Simulation summary

Task: estimate the RPBE result for diffusion of the interstitial N along the Σ5 (310)[001] symmetric tilt grain boundary in L12 Al3Sc (remark: not checked against measurements).
Answer: migration barrier (along [001]) 0.92 eV, migration barrier (along [1-30]) 1.59 eV, migration barrier in the easiest direction minus the bulk's 0.02 eV and migration barrier in the easiest direction minus the bulk's, plus the segregation energy -1.00 eV

Q: What does DFT-PBEsol give for diffusion of the interstitial H along the Σ19 (331)[1-10] symmetric tilt grain boundary in diamond-cubic Si (q = 0) (remark: not checked against measurements)?
A: The migration barrier (along [1-10]) is 0.29 eV, the migration barrier (along [11-6]) is 0.45 eV, the migration barrier in the easiest direction minus the bulk's is 0.06 eV and the migration barrier in the easiest direction minus the bulk's, plus the segregation energy is -0.25 eV.